{"formula": "electron-attachment-induced cleavage of vapor-phase ZrF3(NH2) into neutral ZrF2(NH2) and the atomic fluorine anion", "xc": "ωB97M-V//ωB97X-D3(BJ)", "remark": "not checked against measurements", "thermochemical threshold energy at 0 K [eV]": 3.34}
{"formula": "4H-SiC(11-20) covered with H", "case": "reaction H* + H* → H2(g) (recombinative desorption) at two bonded surface atoms (Si-H and C-H), 1.07 nm² simulation cell", "xc": "r2SCAN+rVV10", "H-H distance at the transition state (a bond that the reaction forms) [Å]": 0.92, "Si-H distance at the transition state (a bond that the reaction breaks) [Å]": 1.77, "C-H distance at the transition state (a bond that the reaction breaks) [Å]": 1.76, "lower bound on the transition state's imaginary frequency [cm-1]": 977}
{"formula": "Ca4Zr3O10 (Ruddlesden-Popper)", "case": "stress-free P21/c structure, axes of the undistorted Ruddlesden-Popper cell, a ≤ b", "xc": "DFT-PBEsol", "remark": "not checked against measurements; the Ruddlesden-Popper cell can't hold tilts that may lower it", "mean bond angle at the anions that join octahedra [degrees]": 145.4, "largest deviation of a cell angle from 90° [degrees]": 1.9}
{"formula": "interstitial F in amorphous In-Ga-Zn-O with an In:Ga:Zn atomic ratio of 1:1:4", "case": "EF = E_CBM, μ = ½E(F2)", "xc": "HISS", "remark": "a learned potential made the glass; not checked against measurements", "standard deviation over sites of the formation energy (charge -1) [eV]": 0.18}
{"formula": "cobalt silicide (CoSi2)", "case": "(153) face, fluorite structure, unreconstructed, stoichiometric, vicinal to (111), terraces terminated by a complete Si-Co-Si trilayer, second most stable edge termination in PBEsol at mid-range chemical potentials, lowest-coordinated atom 5-fold Si", "xc": "DFT-PBEsol", "remark": "not checked against measurements", "work function [eV]": 5.0}
{"formula": "reaction Ru(EtCp)2(g) + 37/2 O2(g) → Ru(s) + 14 CO2(g) + 9 H2O(g)", "xc": "RPBE//rev-vdW-DF2", "remark": "this method missed its lab check, putting depositions too far uphill", "electronic reaction energy [eV]": -75.08, "reaction free energy with each gas at 1 bar (200 °C) [eV]": -76.73, "reaction free energy with each gas at 1 bar (300 °C) [eV]": -77.16, "reaction free energy with each gas at 1 bar (400 °C) [eV]": -77.61}
{"formula": "gaseous MgMe2", "case": "name: dimethylmagnesium", "xc": "ωB97M-V//ωB97X-D3(BJ)", "change in the cation's energy on relaxing from the neutral's geometry [eV]": -0.37}
{"formula": "HfZrO4", "sg": "Pc", "case": "C on O's site, polar orthorhombic phase, Hf and Zr in alternate (001) planes, charge +1, spin 1/2, on the O site with 2 Hf and 2 Zr at a mean 2.19 Å, about C1 symmetry, nucleus: Zr with 7 O at 2.04 to 2.27 Å, 4.52 Å from the atom with the most spin", "xc": "DFT-HSE06", "remark": "this charge is never the stable one; the isotropic part is numerically unsure by about 3 MHz; the isotropic part lacks core polarization", "principal ⁹¹Zr hyperfine value (smallest in size) [MHz]": -6.83, "principal ⁹¹Zr hyperfine value (middle in size) [MHz]": -6.99, "principal ⁹¹Zr hyperfine value (largest in size) [MHz]": -10.1}
{"formula": "reaction IrF2Cl2(g) → IrF2Cl(g) + Cl(g)", "xc": "CCSD(T)//ωB97X-D3(BJ)", "remark": "not checked against measurements", "bond dissociation energy at 0 K [eV]": 2.46}
{"formula": "gas-phase dissociation BH2(OSiMe3)⁺ → BH(OSiMe3)⁺ + H", "xc": "ωB97M-V//ωB97X-D3(BJ)", "remark": "not checked against measurements", "dissociation energy at 0 K [eV]": 0.33}
{"formula": "F_i in a melt-quenched a-InGaZnO4 model, dT/dt = -3 K/ps during the quench", "case": "EF = E_CBM, μ = ½E(F2)", "xc": "DFT-r2SCAN", "remark": "a learned potential made the glass; not checked against measurements", "standard deviation over sites of the formation energy (charge -1) [eV]": 0.21}
{"formula": "the reaction Si2H6* + Br* → SiH3SiH2* + HBr* on Si-terminated C54-TiSi2(111)", "xc": "optB88-vdW//rev-vdW-DF2", "remark": "the same calculation in rev-vdW-DF2 missed its lab check", "activation barrier from the separately adsorbed reactants [eV]": 1.06}